DFT results

## Mn4CoAl5 (space group P4/mmm)
PBEsol results
lowest zone-center optical phonon frequency (negative if imaginary): 96.54 cm^-1

## TaW2MoN4(11-20) (space group P-6m2), 5.7 Å film
AM05 results
work function φ: 3.7 eV